first transition state in the aqueous cleavage of the Zn-O bond of Zn(OH)(H2O)2-OZn(OH)(H2O)2 (a cluster model of an oxide of In, Ga, Zn or Sn, such as IGZO or ITO) by HF with H3O⁺, 3 further explicit waters, etchant at 1 mol/L, its parts already together, a path on which the metal first binds the new group; at this point: Zn-F forms | ωB97M-V/SMD//B3LYP-D4 | Zn-O WBO (bond to leaving group): 0.20 | IAO partial charge of the central Zn: 1.56 e | IAO-derived partial atomic charge on the O being displaced: -1.16 e | Wiberg index of the developing Zn···F bond: 0.04
transition state in the aqueous cleavage of the Zn-O bond of Zn(OH)(H2O)2-OZn(OH)(H2O)2 (a cluster model of an oxide of In, Ga, Zn or Sn, such as IGZO or ITO) by water, 3 further explicit waters, in pure water, hydrolysis; at this point: Zn-O breaks | ωB97M-V/SMD//B3LYP-D4 | Zn-O WBO (bond to leaving group): 0.04 | IAO partial charge of the central Zn: 1.54 e | IAO-derived partial atomic charge on the O being displaced: -1.07 e
intermediate in the aqueous cleavage of the Zn-O bond of Zn(OH)(H2O)2-OZn(OH)(H2O)2 (a cluster model of an oxide of In, Ga, Zn or Sn, such as IGZO or ITO) by HF2⁻ with NH4⁺, 3 further explicit waters, etchant at 1 mol/L, its parts already together, a path on which the metal first binds the new group; at this point: with the bond whole and a new group other than water on the metal | ωB97M-V/SMD//B3LYP-D4 | Zn-O WBO (bond to leaving group): 0.19 | IAO partial charge of the central Zn: 1.55 e | IAO-derived partial atomic charge on the O being displaced: -1.19 e | new-bond Zn–F Wiberg index: 0.14
first transition state in the aqueous cleavage of the Zn-O bond of Zn(OH)(H2O)2-OGa(OH)2(H2O) (a cluster model of an oxide of In, Ga, Zn or Sn, such as IGZO or ITO) by HCl, 3 further explicit waters, etchant at 1 mol/L, its parts already together, a path on which the metal first binds the new group; at this point: Zn-Cl forms | ωB97M-V/SMD//B3LYP-D4 | Zn-O WBO (bond to leaving group): 0.17 | IAO partial charge of the central Zn: 1.56 e | IAO-derived partial atomic charge on the O being displaced: -0.96 e | Wiberg index of the developing Zn···Cl bond: 0.05
the second transition state in the aqueous cleavage of the Zn-O bond of Zn(OH)(H2O)2-OIn(OH)2(H2O) (a cluster model of an oxide of In, Ga, Zn or Sn, such as IGZO or ITO) by HF2⁻, 3 further explicit waters, etchant at 1 mol/L, a path on which the metal first binds the new group; at this point: Zn-F forms | ωB97M-V/SMD//B3LYP-D4 | Zn-O WBO (bond to leaving group): 0.18 | IAO partial charge of the central Zn: 1.58 e | IAO-derived partial atomic charge on the O being displaced: -1.04 e | Wiberg index of the developing Zn···F bond: 0.04
transition state in the aqueous cleavage of the Zn-O bond of Zn(OH)(H2O)2-OIn(OH)2(H2O) (a cluster model of an oxide of In, Ga, Zn or Sn, such as IGZO or ITO) by OH⁻, 3 further explicit waters, etchant at 1 mol/L, hydrolysis; at this point: Zn-O breaks | ωB97M-V/SMD//B3LYP-D4 | Zn-O WBO (bond to leaving group): 0.04 | IAO partial charge of the central Zn: 1.54 e | IAO-derived partial atomic charge on the O being displaced: -0.97 e
first transition state in the aqueous cleavage of the Zn-O bond of Zn(OH)(H2O)2-OIn(OH)2(H2O) (a cluster model of an oxide of In, Ga, Zn or Sn, such as IGZO or ITO) by H2O2 (keeping its O-O bond), 3 further explicit waters, etchant at 1 mol/L, a path on which the metal first binds the new group; at this point: Zn-O forms and 2 H transfers | ωB97M-V/SMD//B3LYP-D4 | Zn-O WBO (bond to leaving group): 0.17 | IAO partial charge of the central Zn: 1.56 e | IAO-derived partial atomic charge on the O being displaced: -1.02 e | Wiberg index of the developing Zn···O bond: 0.08
first transition state in the aqueous cleavage of the Zn-O bond of Zn(OH)(H2O)2-OZn(OH)(H2O)2 (a cluster model of an oxide of In, Ga, Zn or Sn, such as IGZO or ITO) by H3PO4, 3 further explicit waters, etchant at 1 mol/L, a path on which the metal first binds the new group; at this point: Zn-O forms | ωB97M-V/SMD//B3LYP-D4 | Zn-O WBO (bond to leaving group): 0.21 | IAO partial charge of the central Zn: 1.56 e | IAO-derived partial atomic charge on the O being displaced: -1.18 e
first transition state in the aqueous cleavage of the Zn-O bond of Zn(OH)(H2O)2-OZn(OH)(H2O)2 (a cluster model of an oxide of In, Ga, Zn or Sn, such as IGZO or ITO) by two HF, 3 further explicit waters, etchant at 1 mol/L, its parts already together, a path on which the metal first binds the new group; at this point: Zn-F forms | ωB97M-V/SMD//B3LYP-D4 | Zn-O WBO (bond to leaving group): 0.19 | IAO partial charge of the central Zn: 1.56 e | IAO-derived partial atomic charge on the O being displaced: -1.18 e | Wiberg index of the developing Zn···F bond: 0.04
second intermediate in the aqueous cleavage of the Zn-O bond of Zn(OH)(H2O)2-OGa(OH)2(H2O) (a cluster model of an oxide of In, Ga, Zn or Sn, such as IGZO or ITO) by oxalic acid, 3 further explicit waters, etchant at 1 mol/L, a path on which the metal first binds the new group; at this point: with the bond whole and a new group other than water on the metal | ωB97M-V/SMD//B3LYP-D4 | Zn-O WBO (bond to leaving group): 0.14 | IAO partial charge of the central Zn: 1.57 e | IAO-derived partial atomic charge on the O being displaced: -0.95 e
intermediate in the aqueous cleavage of the Zn-O bond of Zn(OH)(H2O)2-OZn(OH)(H2O)2 (a cluster model of an oxide of In, Ga, Zn or Sn, such as IGZO or ITO) by HBr, 3 further explicit waters, etchant at 1 mol/L, its parts already together, a path on which the metal first binds the new group; at this point: with the bond whole and a new group other than water on the metal | ωB97M-V/SMD//B3LYP-D4 | Zn-O WBO (bond to leaving group): 0.15 | IAO partial charge of the central Zn: 1.48 e | IAO-derived partial atomic charge on the O being displaced: -1.11 e | new-bond Zn–Br Wiberg index: 0.30
transition state in the aqueous cleavage of the Zn-O bond of Zn(OH)(H2O)2-OSn(OH)3 (a cluster model of an oxide of In, Ga, Zn or Sn, such as IGZO or ITO) by OH⁻, 3 further explicit waters, etchant at 1 mol/L, hydrolysis; at this point: Zn-O breaks | ωB97M-V/SMD//B3LYP-D4 | Zn-O WBO (bond to leaving group): 0.04 | IAO partial charge of the central Zn: 1.54 e | IAO-derived partial atomic charge on the O being displaced: -0.95 e
second intermediate in the aqueous cleavage of the Zn-O bond of Zn(OH)(H2O)2-OZn(OH)(H2O)2 (a cluster model of an oxide of In, Ga, Zn or Sn, such as IGZO or ITO) by two HF, 3 further explicit waters, etchant at 1 mol/L, its parts already together, a path on which the metal first binds the new group; at this point: with the bond whole and a new group other than water on the metal | ωB97M-V/SMD//B3LYP-D4 | Zn-O WBO (bond to leaving group): 0.13 | IAO partial charge of the central Zn: 1.58 e | IAO-derived partial atomic charge on the O being displaced: -0.90 e | new-bond Zn–F Wiberg index: 0.19
Zn(OH)(H2O)2-OIn(OH)2(H2O) in water, before any attack on the bond shown by the dash, its lowest tautomer has a proton moved | ωB97M-V/SMD//B3LYP-D4 | Zn-O WBO (bond to leaving group): 0.16 | IAO partial charge of the central Zn: 1.56 e | IAO-derived partial atomic charge on the O being displaced: -1.03 e | highest occupied MO energy: -10.295 eV | ε_LUMO (orbital may be diffuse): 0.027 eV
the second transition state in the aqueous cleavage of the Zn-O bond of Zn(OH)(H2O)2-OZn(OH)(H2O)2 (a cluster model of an oxide of In, Ga, Zn or Sn, such as IGZO or ITO) by oxalic acid, 3 further explicit waters, etchant at 1 mol/L, a path on which the metal first binds the new group; at this point: Zn-O forms | ωB97M-V/SMD//B3LYP-D4 | Zn-O WBO (bond to leaving group): 0.18 | IAO partial charge of the central Zn: 1.56 e | IAO-derived partial atomic charge on the O being displaced: -1.09 e
the first transition state in the aqueous cleavage of the Zn-O bond of Zn(OH)(H2O)2-OGa(OH)2(H2O) (a cluster model of an oxide of In, Ga, Zn or Sn, such as IGZO or ITO) by F⁻, 3 further explicit waters, etchant at 1 mol/L, a path on which the metal first binds the new group; at this point: Zn-F forms | ωB97M-V/SMD//B3LYP-D4 | Zn-O WBO (bond to leaving group): 0.16 | IAO partial charge of the central Zn: 1.55 e | IAO-derived partial atomic charge on the O being displaced: -0.97 e | Wiberg index of the developing Zn···F bond: 0.04